DFT results

Formula & Space group & Functional & Result \\
\hline
CuAsSe$_{2}$ & Pca2$_{1}$ & r2SCAN+rVV10 & theoretical density 5.00 g/cc; E$_{coh}$ 3.25 eV per atom \\
V$_{9}$Ni$_{4}$O$_{27}$ & P1 & r2SCAN+U & theoretical density 4.26 g/cc; energy relative to competing phases 30 meV atom⁻¹ \\